Computed values

crystal & symmetry & case & functional & remark & result \\
\hline
Cd3ZnTeSe3 & R3m & - & PBE & - & compression modulus 45 GPa \\
TiNbAlC & P-6m2 & - & r2SCAN & - & unit cell dimension a 3.068 Å; unit-cell edge length c 13.88 Å \\
SiC & I-4m2 & point defect In_Si, -1.2% biaxial strain in the (001) plane, 1/16 doping & PBE & - & substitutional energy 4.56 eV \\
Au & - & - & PBEsol+D3(BJ) & - & D(E) averaged from about 0.2 eV below to about 0.2 eV above EF 0.282 states/eV per atom; mean magnitude of the group velocity on the Fermi surface 13.43 10⁵ m/s \\
InGa2Al3P6 & Cm & - & PBEsol & - & static dielectric constant κ 11.7 \\
CoNiIn2 & P4/mmm & - & revPBE & - & theoretical electronic band gap 0.00 eV \\
WSiC2 & P3m1 & - & r2SCAN+rVV10 & - & V/N 11.4 Å3/atom \\
SiSn & Imm2 & (100) surface, 6.3 Å film, hydrogen-capped & PBEsol & - & electron affinity χ 3.35 eV \\
WAlAs(110) surface & I4mm & d_slab = 9.3 Å & PBEsol & - & E_vac − EF 4.22 eV \\
Fe2Co(010) surface & Fmmm & d_slab = 6.0 Å & PBEsol & - & D(E) averaged from about 0.2 eV below to about 0.2 eV above EF 0.877 states/eV per atom; spin polarisation in the vicinity of the Fermi level -50.70 %; highest spin moment of any atom 2.655 Bohr magnetons \\
SnSi4C5 & P3m1 & point defect B_Si (site 3 of 4), site fraction 1/12 & optB88-vdW & doubtful: it includes the strain energy of another functional's geometry & substitutional energy 2.25 eV \\
AlSb(110) surface & - & d_slab = 6.6 Å & PBE & - & surface energy σ 0.57 J/m^2 \\
SnSi2Ge3 & Imm2 & - & GLLB-SC & - & orientationally averaged effective hole mass (harmonic average) 0.109 m_0 \\
PdSeS & Pca21 & (100) surface, 5.7 Å film & PBEsol & - & mean nearest-neighbour distance 2.251 Å; vertical distance between the film's topmost and bottommost nuclei 4.098 Å; min. internuclear distance 2.183 Å \\
monoclinic Bi2Pd(010) surface & - & d_slab = 4.3 Å & PET-OMAD-S (machine-learned potential) & - & surface energy σ 0.71 J/m^2 \\
InAl2SbAs2(100) surface & Imm2 & d_slab = 4.2 Å & r2SCAN & - & electron affinity χ 3.57 eV \\